First-principles data

Nb3RhC [Cmcm, orthorhombic] by r²SCAN → bare Drude plasma energy 3.62 eV, smallest principal Drude plasma energy ħω_p 3.35 eV, first (lowest) plasmon energy 20.76 eV, plasmonic quality factor −ε1/ε2 at 633 nm 0.05, solar absorptance αs (opaque) 39 %, light transmittance τv of a 10 nm layer 19 %
MgZr2Pd2 [P4/mbm, tetragonal] by r²SCAN → average interband ε₂ between 800 and 2500 nm 43
Ni2InP [Pmmn, orthorhombic] by r²SCAN → elastic shear modulus 46.6 GPa, Young modulus 125 GPa, Poisson's ratio 0.34, ρ 7.59 g/cm^3, bulk modulus under hydrostatic loading 130 GPa, A^U 1.7
AgAs3S5 [C2/m, monoclinic] by r²SCAN → energy above the convex hull 84 meV atom⁻¹, E_coh 3.00 eV atom⁻¹, ρ 4.29 g/cm^3
RbLuFeS3 [P21/m, monoclinic] by r2SCAN+rVV10 → Bader volume averaged over Rb sites 27.0 Å3, Bader volume averaged over Lu sites 13.6 Å3, Bader volume averaged over Fe sites 12.1 Å3, Bader volume averaged over S sites 31.0 Å3
Tl2HgCdF6 [C2/m, monoclinic] by r²SCAN → average volume per atom 17.4 A^3/atom
La6In5Sn [Cmmm, orthorhombic] by r²SCAN → partial DOS of La 5d states at EF per eV and La atom 0.40, partial DOS of La 4f states at EF per eV and La atom 0.078, partial DOS of In 5s states at EF per eV and In atom 0.054, partial DOS of In 5p states at EF per eV and In atom 0.23, partial DOS of Sn 5s states at EF per eV and Sn atom 0.053, partial DOS of Sn 5p states at EF per eV and Sn atom 0.23
C12H10Br2N2 [P21/c, monoclinic] by r2SCAN+rVV10 → shortest C–H bond length 1.08 Å, shortest C–N bond length 1.33 Å, shortest C–Br bond length 1.99 Å
Tl3MgNi2F9 [P-3m1] by r2SCAN+U → abs(m_spin) on Ni (SOC) 1.76 Bohr magnetons
La5AuZn4 [P4/mmm, tetragonal] by r²SCAN → elastic shear modulus 25.5 GPa, Young modulus 66.0 GPa, Poisson's ratio 0.29, ρ 7.22 g/cm^3, bulk modulus under hydrostatic loading 53.1 GPa, A^U 0.41
Ca3Al2TiO8 [P21, monoclinic] by r²SCAN → 3p orbital population per Al atom (occupied states) 0.7, occupied Al 3p band centre relative to the VBM -3.72 eV, 3d orbital population per Ti atom (occupied states) 2.0, occupied Ti 3d band centre relative to the VBM -3.26 eV, 2p orbital population per O atom (occupied states) 5.2, occupied O 2p band centre relative to the VBM -2.33 eV
FePt12Ga3 [P4/mmm] by r²SCAN → formation energy per atom -0.42 eV atom⁻¹
La3SnTe2 [C2/c, monoclinic] by r2SCAN+rVV10 → average volume per atom 34.5 A^3/atom
FeCoGa2 [I4/mmm] by r²SCAN → real part ε1 of the complex permittivity for 633 nm light 1.4, ε″(633 nm) 22
InSn3Se4 [P4/mmm, tetragonal] by r2SCAN+rVV10 → partial DOS of In 5s states at EF per eV and In atom 0.38, partial DOS of In 5p states at EF per eV and In atom 0.11, partial DOS of Sn 5s states at EF per eV and Sn atom 0.025, partial DOS of Sn 5p states at EF per eV and Sn atom 0.065, partial DOS of Se 4p states at EF per eV and Se atom 0.12
Pd7Au3In [P1, triclinic] by HSE06 → calculated Eg 0.00 eV